Computed values

Calculations on the reaction O-H* + Mo(MeCp)(CO)2(NO) → O-Mo(CO)2(NO)* + MeCpH (Mo(MeCp)(CO)2(NO) = dicarbonyl(methylcyclopentadienyl)(nitrosyl)molybdenum) on amorphous SiO₂ with 4.1 OH/nm² (surface cell area 1.45 nm²) with HSE06-D3(BJ)//r2SCAN+rVV10 (remark: not checked against measurements; one patch of a glass that a learned potential made; the slab has a lower form) yield an E(adsorbed products) − E(separated reactants) of -0.39 eV, a ΔEr for non-interacting reactants going to non-interacting products of 0.55 eV and a reaction energy for desorption of the gaseous product of 0.94 eV.
Calculations on the reaction Al(C2H5)(dmap)* → Al(dmap)* + C2H5* on Al-terminated θ-CuAl2(001) (dmap: 1-dimethylamino-2-propoxide) with optB88-vdW//rev-vdW-DF2 (remark: this method puts whole depositions too far uphill) yield a reaction energy with each species adsorbed separately of 0.28 eV.
With RPBE//rev-vdW-DF2, we obtain for Ir(C₂H₄)F₅(a) → IrF₅(a) + C₂H₄(a) on the iridium (111) surface (remark: this method puts whole depositions too far uphill) a reaction energy with each species adsorbed separately of 0.31 eV.
With r2SCAN+rVV10//rev-vdW-DF2, we obtain for H–O bond cleavage in adsorbed OH, leaving H* and O*, on CoSi₂(111) with Si termination (remark: not checked against measurements) a reaction energy with each species adsorbed separately of 0.19 eV.
With HSE06-D3(BJ)//r2SCAN+rVV10, we obtain for the reaction Ru(tmm)(CO)3 → Ru(tmm)(CO)2* + CO (Ru(tmm)(CO)3 = tricarbonyl(trimethylenemethane)ruthenium) at a full inhibitor layer of acetylacetone (enol) (bound by Hacac + OH* → C5H7O2* + H2O; 2.8 per nm²) on native oxide of Co metal (wurtzite CoO(0001) model, 5.7 bridging OH groups per nm²) (surface cell area 1.40 nm²) (remark: not checked against measurements) an E(adsorbed products) − E(separated reactants) of 1.56 eV and a ΔEr for non-interacting reactants going to non-interacting products of 1.70 eV.
With RPBE//rev-vdW-DF2, we obtain for the Al(CH₃)₂BrCl* → Al(CH₃)₂Cl* + Br* step on the Al-terminated γ-TiAl(110) slab (remark: this method puts whole depositions too far uphill) a reaction energy with each species adsorbed separately of 0.11 eV.
With RPBE//rev-vdW-DF2, we obtain for the reaction Mo(CH2CHCH2)Cp(CO)2* → Mo(cyclo[CCHCHCHCH])(CH2CHCH2)(CO)2* + H* on Mo(110) (remark: this method puts whole depositions too far uphill) a reaction energy with each species adsorbed separately of -0.60 eV.
With optB88-vdW//rev-vdW-DF2, we obtain for SiHCH₂CHCH₂* → CH₂CHCH₂* + SiH* on Si-terminated PtSi(011) (b < a < c) (remark: not checked against measurements) a reaction energy with each species adsorbed separately of 0.35 eV.
Calculations on the reaction Ru(tmm)(CO)2* → Ru(CO)2* + tmm* on Ru(0001) precovered with 9.8 O per nm² (1.02 nm² cell, tmm: trimethylenemethane) with optB88-vdW//rev-vdW-DF2 (remark: this method puts whole depositions too far uphill) yield a reaction energy with each species adsorbed separately of -0.58 eV.
With rev-vdW-DF2, we obtain for CHCCH(a) → CHC(a) + CH(a) on the rhodium (211) surface (remark: not checked against measurements) a reaction energy with each species adsorbed separately of -0.67 eV.
Calculations on SiI₃CH₃* → CH₃* + SiI₃* on Si-terminated C54-TiSi₂(111) with RPBE//rev-vdW-DF2 (remark: not checked against measurements) yield a reaction energy with each species adsorbed separately of -0.23 eV.
Calculations on NH₂_ads + O_ads → NH_ads + OH_ads on Mo₂N(001) (β phase, Mo/N-terminated) with rev-vdW-DF2 (remark: not checked against measurements) yield a reaction energy with each species adsorbed separately of 0.08 eV.